Sr2AuP in R-3m / r²SCAN / ΔEf -1.04 eV per atom